Calculated properties

Formula, System, Functional, Remark, "E(+1/-1) − E_V, with E_V of In0.5Ga0.5As [eV]"
V_Ga near the interface of Al2O3 with the As-terminated (001) face of In0.5Ga0.5As, "2.4 Å into the In0.5Ga0.5As from interface 1, the upper As-terminated (001) face of In0.5Ga0.5As against Al2O3, at a site bonded to 4 As", TASK, one site in one model; the defect moves or rebonds away from this site; includes a wider rearrangement of the stack; not converged with the cell's size; the same calculation in HSE06 missed its lab check, 0.10
an As vacancy near the interface of pseudomorphic In0.5Al0.5As on In0.5Ga0.5As(001), "9.5 Å into the In0.5Ga0.5As from interface 2, at a site bonded to 2 Ga + 2 In", TASK, one site in one model; not converged with the cell's size; the same calculation in HSE06 missed its lab check, 0.69